Simulation summary

Q: What does r²SCAN give for Sr2PdPtO6 (No. 148)?
A: The mean net atomic charge of Sr from Bader analysis is 1.63 e, the mean net atomic charge of Pd from Bader analysis is 1.42 e, the mean net atomic charge of Pt from Bader analysis is 1.62 e and the mean net atomic charge of O from Bader analysis is -1.05 e.

Task: estimate the r²SCAN result for K4Na2Si6O15 (No. 15).
Answer: mean net atomic charge of K from Bader analysis 0.87 e, mean net atomic charge of Na from Bader analysis 0.89 e, mean net atomic charge of Si from Bader analysis 3.32 e and mean net atomic charge of O from Bader analysis -1.68 e

Task: estimate the r²SCAN result for Ag2HPO4 (No. 151).
Answer: mean net atomic charge of Ag from Bader analysis 0.70 e, mean net atomic charge of H from Bader analysis 0.67 e, mean net atomic charge of P from Bader analysis 3.86 e and mean net atomic charge of O from Bader analysis -1.48 e

Task: estimate the r²SCAN result for Ca4TcN5 (I4).
Answer: mean net atomic charge of Ca from Bader analysis 1.44 e, mean net atomic charge of Tc from Bader analysis 1.97 e and mean net atomic charge of N from Bader analysis -1.55 e

Task: estimate the r²SCAN result for LiSrIn (No. 74).
Answer: mean net atomic charge of Li from Bader analysis 0.84 e, mean net atomic charge of Sr from Bader analysis 1.21 e and mean net atomic charge of In from Bader analysis -2.05 e

Q: What does r²SCAN give for Rh5Ge7 (I4mm)?
A: The mean net atomic charge of Rh from Bader analysis is -0.56 e and the mean net atomic charge of Ge from Bader analysis is 0.40 e.

Q: What does r2SCAN+rVV10 give for Rb2MnU2S6 (No. 12)?
A: The mean net atomic charge of Rb from Bader analysis is 0.82 e, the mean net atomic charge of Mn from Bader analysis is 1.30 e, the mean net atomic charge of U from Bader analysis is 2.09 e and the mean net atomic charge of S from Bader analysis is -1.19 e.

Q: What does r2SCAN+U give for MnIn2F8 (No. 12)?
A: The mean net atomic charge of Mn from Bader analysis is 1.69 e, the mean net atomic charge of In from Bader analysis is 2.23 e and the mean net atomic charge of F from Bader analysis is -0.77 e.

Task: estimate the r²SCAN result for KSbF4 (No. 59).
Answer: mean net atomic charge of K from Bader analysis 0.91 e, mean net atomic charge of Sb from Bader analysis 2.21 e and mean net atomic charge of F from Bader analysis -0.78 e

Q: What does r²SCAN give for CsRbIrF6 (No. 149)?
A: The mean net atomic charge of Cs from Bader analysis is 0.95 e, the mean net atomic charge of Rb from Bader analysis is 0.92 e, the mean net atomic charge of Ir from Bader analysis is 2.16 e and the mean net atomic charge of F from Bader analysis is -0.67 e.

Q: What does r²SCAN give for Rh5SnB2 (No. 71)?
A: The mean net atomic charge of Rh from Bader analysis is -0.19 e, the mean net atomic charge of Sn from Bader analysis is 0.66 e and the mean net atomic charge of B from Bader analysis is 0.15 e.

Q: What does r²SCAN give for PrBC (No. 19)?
A: The mean net atomic charge of Pr from Bader analysis is 1.58 e, the mean net atomic charge of B from Bader analysis is 0.86 e and the mean net atomic charge of C from Bader analysis is -2.44 e.